{"formula": "polar orthorhombic (Pca21) HfO2 with In on 6.25% of the cation sites and compensating vacancies on 1.56% of the O sites", "case": "clamped to the polar phase's (111) plane at +2% biaxial strain, in its own lowest orientation, one quasi-random Hf30In2O63 cell", "xc": "r2SCAN+rVV10", "effective coordination number around In": 5.8, "mean bond length at In sites [Å]": 2.180, "effective coordination number around Hf": 6.6, "mean bond length at Hf sites [Å]": 2.138, "effective coordination number around O": 3.4, "mean bond length at O sites [Å]": 2.140}